Calculated properties

We ran MS2 on vanadium oxide (VO2) (I41/amd) (remark: doubtful: it includes the strain energy of another functional's geometry) and found that its relative total energy (I4/mmm phase taken as zero) is 13.82 meV per atom.

We ran LAK on sodium silver oxide (NaAgO) (I4/mmm) (I-4m2 before relaxation) and found that its relative total energy (I4/mmm phase taken as zero) is 0.00 meV per atom.

We ran SevenNet-0+D3(BJ) (machine-learned potential) on tantalum oxide (Ta2O5) (Pmmn) (remark: doubtful) and found that its relative total energy (I4/mmm phase taken as zero) is -156.0 meV per atom.

We ran DFT (PBE) on niobium oxide (Nb2O5) (Pmmn) and found that its relative total energy (I4/mmm phase taken as zero) is -102.8 meV per atom.

We ran DFT-LDA on mercury iodide (HgI) (P63mc) (remark: doubtful: it includes the strain energy of another functional's geometry) and found that its relative total energy (I4/mmm phase taken as zero) is 286.2 meV per atom.

We ran WC on Pd (Cmcm) (remark: doubtful: it includes the strain energy of another functional's geometry) and found that its relative total energy (I4/mmm phase taken as zero) is 121.6 meV per atom.

We ran LAK on the Na-Sn compound NaSn2 (Fd-3m) (remark: doubtful: it includes the strain energy of another functional's geometry) and found that its relative total energy (I4/mmm phase taken as zero) is 99.40 meV per atom.

We ran DFT-LDA on barium oxide (BaO2) (Fm-3m) (remark: doubtful: it includes the strain energy of another functional's geometry) and found that its relative total energy (I4/mmm phase taken as zero) is 911.2 meV per atom.

We ran r2SCAN meta-GGA on Bi4Ti3O12 (I4/mmm) (started as Fmmm) and found that its relative total energy (I4/mmm phase taken as zero) is 0.00 meV per atom.

When B2 LiCl is calculated with vdW-DF, the relative total energy (I4/mmm phase taken as zero) is 213.8 meV per atom.

When bcc Cu is calculated with GFN1-xTB (tight binding), the relative total energy (I4/mmm phase taken as zero) is 4.11 meV per atom.

When rubidium copper oxide (RbCuO) (I4/mmm) (I4/m before relaxation) is calculated with DFT (PBE) (remark: doubtful: it includes the strain energy of another functional's geometry), the relative total energy (I4/mmm phase taken as zero) is -0.02 meV per atom.

When CuF (P63mc) is calculated with LAK (remark: doubtful: it includes the strain energy of another functional's geometry), the relative total energy (I4/mmm phase taken as zero) is -47.97 meV per atom.

When copper oxide (CuO) (P63mc) is calculated with r2SCAN meta-GGA (remark: doubtful: it includes the strain energy of another functional's geometry), the relative total energy (I4/mmm phase taken as zero) is 62.50 meV per atom.

We ran DFT (PBEsol) on CsAgO (I4/mmm) (started as I4/m) and found that its relative total energy (I4/mmm phase taken as zero) is 0.00 meV per atom.

When SiO2 (P6222) is calculated with non-SCC DFTB (tight binding), the relative total energy (I4/mmm phase taken as zero) is -16.77 meV per atom.